First-principles data

Task: estimate the DFT (r2SCAN) result for monoclinic Bi<sub>4</sub>MgO<sub>9</sub> [P2/c].
Answer: mean Bi Bader volume 16.2 Å³, mean Mg Bader volume 5.3 Å³ and mean O Bader volume 14.3 Å³

Q: What does r2SCAN+U give for monoclinic Rb<sub>2</sub>NaUBr<sub>6</sub> [P2<sub>1</sub>/c]?
A: The mean Rb Bader volume is 30.1 Å³, the mean Na Bader volume is 9.8 Å³, the mean U Bader volume is 22.7 Å³ and the mean Br Bader volume is 44.4 Å³.

Task: estimate the r2SCAN+rVV10 result for monoclinic CsLiCd<sub>2</sub>Br<sub>6</sub> [C2/c].
Answer: mean Cs Bader volume 37.9 Å³, mean Li Bader volume 4.2 Å³, mean Cd Bader volume 18.9 Å³ and mean Br Bader volume 39.6 Å³

Q: What does DFT (r2SCAN) give for monoclinic SbP<sub>2</sub>O<sub>7</sub> [P2<sub>1</sub>/c]?
A: The mean Sb Bader volume is 13.2 Å³, the mean P Bader volume is 2.8 Å³ and the mean O Bader volume is 16.1 Å³.

Q: What does DFT (r2SCAN) give for NiCrN2 [I-42d]?
A: The mean Ni Bader volume is 10.1 Å³, the mean Cr Bader volume is 8.2 Å³ and the mean N Bader volume is 11.4 Å³.

Q: What does DFT (r2SCAN) give for Sc6PoO12 [R-3]?
A: The mean Sc Bader volume is 8.5 Å³, the mean Po Bader volume is 11.5 Å³ and the mean O Bader volume is 13.3 Å³.

Q: What does DFT (r2SCAN) give for tetragonal Zr<sub>2</sub>Ni<sub>2</sub>In [P4/mbm]?
A: The mean Zr Bader volume is 14.3 Å³, the mean Ni Bader volume is 17.3 Å³ and the mean In Bader volume is 22.3 Å³.

Task: estimate the r2SCAN+U result for orthorhombic BaPuO<sub>4</sub> [Pbcm].
Answer: mean Ba Bader volume 23.4 Å³, mean Pu Bader volume 14.1 Å³ and mean O Bader volume 14.5 Å³

Q: What does DFT (r2SCAN) give for cubic BaNiGe [P2<sub>1</sub>3]?
A: The mean Ba Bader volume is 27.0 Å³, the mean Ni Bader volume is 18.8 Å³ and the mean Ge Bader volume is 24.9 Å³.

Q: What does r2SCAN+rVV10 give for trigonal KTlSnBr<sub>6</sub> [P-31c]?
A: The mean K Bader volume is 22.4 Å³, the mean Tl Bader volume is 33.5 Å³, the mean Sn Bader volume is 14.7 Å³ and the mean Br Bader volume is 40.9 Å³.

Task: estimate the DFT (r2SCAN) result for tetragonal Rh<sub>2</sub>IrAl [I4/mmm].
Answer: mean Rh Bader volume 15.7 Å³, mean Ir Bader volume 18.6 Å³ and mean Al Bader volume 5.1 Å³

Task: estimate the DFT (r2SCAN) result for tetragonal Ta<sub>2</sub>MnB<sub>2</sub> [P4/mbm].
Answer: mean Ta Bader volume 12.2 Å³, mean Mn Bader volume 11.3 Å³ and mean B Bader volume 10.1 Å³

Q: What does DFT (r2SCAN) give for tetragonal Rh<sub>2</sub>CuSn [P4/mmm]?
A: The mean Rh Bader volume is 16.5 Å³, the mean Cu Bader volume is 11.3 Å³ and the mean Sn Bader volume is 14.3 Å³.

Q: What does r2SCAN+rVV10 give for monoclinic Bi<sub>3</sub>CrSe<sub>6</sub> [P2<sub>1</sub>/m]?
A: The mean Bi Bader volume is 25.0 Å³, the mean Cr Bader volume is 11.3 Å³ and the mean Se Bader volume is 31.2 Å³.

Q: What does DFT (r2SCAN) give for tetragonal Ba<sub>2</sub>Pd<sub>4</sub>Zn<sub>3</sub>Sn [P-4m2]?
A: The mean Ba Bader volume is 25.4 Å³, the mean Pd Bader volume is 23.6 Å³, the mean Zn Bader volume is 16.6 Å³ and the mean Sn Bader volume is 23.1 Å³.

Q: What does DFT (r2SCAN) give for tetragonal SrHg<sub>4</sub>F<sub>10</sub> [I4/m]?
A: The mean Sr Bader volume is 15.9 Å³, the mean Hg Bader volume is 17.4 Å³ and the mean F Bader volume is 13.3 Å³.

Q: What does r2SCAN+rVV10 give for BaPdSb [P-6m2]?
A: The mean Ba Bader volume is 28.0 Å³, the mean Pd Bader volume is 27.3 Å³ and the mean Sb Bader volume is 33.6 Å³.

Q: What does r2SCAN+U give for ZnV3O7 [Pnma]?
A: The mean Zn Bader volume is 9.6 Å³, the mean V Bader volume is 8.0 Å³ and the mean O Bader volume is 14.4 Å³.

Task: estimate the r2SCAN+rVV10 result for trigonal Bi<sub>4</sub>GeS<sub>7</sub> [P-3m1].
Answer: mean Bi Bader volume 22.2 Å³, mean Ge Bader volume 17.1 Å³ and mean S Bader volume 27.8 Å³

Q: What does DFT (r2SCAN) give for tetragonal LiAg<sub>5</sub>Cl<sub>8</sub> [I-4]?
A: The mean Li Bader volume is 3.9 Å³, the mean Ag Bader volume is 18.2 Å³ and the mean Cl Bader volume is 26.8 Å³.

Task: estimate the DFT (r2SCAN) result for monoclinic YAu<sub>2</sub>(SO<sub>4</sub>)<sub>4</sub> [C2/m].
Answer: mean Y Bader volume 12.7 Å³, mean Au Bader volume 20.0 Å³, mean S Bader volume 3.5 Å³ and mean O Bader volume 14.5 Å³

Task: estimate the DFT (r2SCAN) result for monoclinic RbPH<sub>2</sub> [C2/c].
Answer: mean Rb Bader volume 30.8 Å³, mean P Bader volume 35.6 Å³ and mean H Bader volume 12.0 Å³

Q: What does DFT (r2SCAN) give for orthorhombic Sc<sub>3</sub>HfZr<sub>4</sub> [Pmn2<sub>1</sub>]?
A: The mean Sc Bader volume is 14.7 Å³, the mean Hf Bader volume is 34.1 Å³ and the mean Zr Bader volume is 27.7 Å³.

Task: estimate the r2SCAN+rVV10 result for tetragonal Ga<sub>2</sub>Se<sub>3</sub> [I4<sub>1</sub>md].
Answer: mean Ga Bader volume 14.6 Å³ and mean Se Bader volume 35.9 Å³